Computed values

When MgBePb2P4 (I-4) is calculated with SevenNet-0 (machine-learned potential), the bulk elastic modulus is 52 GPa.

When HgIn4As4Se (R3m, #160) is calculated with r2SCAN, the lattice parameter along the a axis is 4.327 angstrom, the lattice parameter c is 53.14 angstrom, the density ρ is 6.006 g/cm^3, the ⟨dNN⟩ is 2.623 angstrom and the shortest interatomic distance d_min is 2.569 angstrom.

When Ir13AuRh2 (Cm, #8) (small pair separation) is calculated with HSEsol, the density of states within about 0.4 eV of the Fermi energy is 0.690 states/eV per atom.

We ran PBEsol on the ordered AlAs0.25Sb0.75(11-20) surface (P3m1, #156) (6.4 Å slab) and found that its surface formation energy is 0.6 J m-2.

We ran PET-MAD-S 1.6 (machine-learned potential) on Ag4CuZn5 (P4/mmm, #123) and found that its volume per atom is 15 A^3/atom.

We ran r2SCAN on a neutral Ti vacancy in Ba3Ti2S7 (I4/mmm, #139) (relative to the pure elements, supercell of 24 atoms) (remark: doubtful: the cell's symmetry or starting geometry may have kept it from a lower structure) and found that its E_f is 8.2 eV.

We ran WC on Y2SSe2 (Immm, #71) and found that its mh* (harmonic average over directions) is 0.395 m0.

When a (10-10) slab of MgSc2B6 (~14 Å thick ({11-20} of the parent hexagonal lattice), outermost Sc replaced by Zr) is calculated with optB88-vdW, the work function Φ is 4.1 eV.